DFT results

- NbTaO₅ (No. 10), Hf atom occupying a Ta lattice site, sublattice concentration 1/4: r²SCAN unit-cell parameter a 3.864 angstrom, b 7.722 angstrom, c lattice constant 6.801 angstrom, mean dopant–neighbour distance over the 6 closest atoms 2.070 angstrom, volume change per atom 1.349 %
- MoW₇ (No. 115): PBEsol unit-cell parameter a 5.035 angstrom, c lattice constant 5.015 angstrom, crystallographic density Dx 18.06 g/cm3, mean nearest-neighbour (NN) spacing 2.586 angstrom, average distance from Mo to its 14 nearest neighbors 2.923 angstrom
- SnHfS₄ (No. 82), Ga atom occupying a Sn lattice site, sublattice concentration 1/5: PBE unit-cell parameter a 5.984 angstrom, c lattice constant 10.31 angstrom, volume change per atom -2.126 %
- Al₅Cu (No. 65), Au atom occupying a Cu lattice site, sublattice concentration 1/6: PBEsol unit-cell parameter a 3.930 angstrom, b 11.71 angstrom, c lattice constant 4.012 angstrom, mean dopant–neighbour distance over the 12 closest atoms 2.811 angstrom, volume change per atom 1.004 %